Task: estimate the DFT-PBE result for a neutral vacant N site (next to 1 Mg and 3 Sn) in magnesium tin nitride (MgSnN2) (space group P3m1, trigonal) (biaxially strained by -2% in the (0001) plane, cell of 36 atoms).
Answer: mean radial displacement of the defect's first coordination shell (positive outward) -0.025 Å and largest displacement of a host atom 0.132 Å

Q: What does DFT-PBE give for a neutral vacant Bi site in CuBiOTe (space group P4/nmm, tetragonal) (32-atom supercell)?
A: The mean radial displacement of the defect's first coordination shell (positive outward) is 0.205 Å and the largest displacement of a host atom is 0.206 Å.

Task: estimate the DFT-PBE result for a neutral vacant C site (site 3 of 3) in Ti8C5 (space group R-3m, rhombohedral) (26-atom supercell).
Answer: mean radial displacement of the defect's first coordination shell (positive outward) 0.065 Å and largest displacement of a host atom 0.073 Å

Q: What does DFT-PBEsol give for a neutral Ge vacancy in GeSiO4 (space group P21) (24-atom cell)?
A: The mean radial displacement of the defect's first coordination shell (positive outward) is -0.356 Å and the largest displacement of a host atom is 0.915 Å.

Q: What does DFT-PBEsol give for a neutral vacant Mg site (6-fold site) in magnesium antimonide (Mg3Sb2) (space group C2/m, monoclinic) (biaxially strained by -2% in the (10-10) plane, cell of 30 atoms)?
A: The mean radial displacement of the defect's first coordination shell (positive outward) is 0.017 Å and the largest displacement of a host atom is 0.123 Å.

Q: What does DFT-PBEsol give for a neutral vacant Co site in Ru2CoNiAl4 (space group R-3m, rhombohedral) (32-atom supercell)?
A: The mean radial displacement of the defect's first coordination shell (positive outward) is -0.028 Å and the largest displacement of a host atom is 0.038 Å.

Task: estimate the DFT-PBE result for a neutral W antisite on the Mo site in ordered W0.5Mo0.5O3 (space group P4mm, tetragonal) (32-atom supercell).
Answer: mean radial displacement of the defect's first coordination shell (positive outward) 0.006 Å and largest displacement of a host atom 0.014 Å

Q: What does PBE+D3(BJ) give for a neutral Hf antisite on the Zr site in ordered Hf0.5Zr0.5SeTe (space group P2/m, monoclinic) (24-atom supercell)?
A: The mean radial displacement of the defect's first coordination shell (positive outward) is -0.020 Å and the largest displacement of a host atom is 0.024 Å.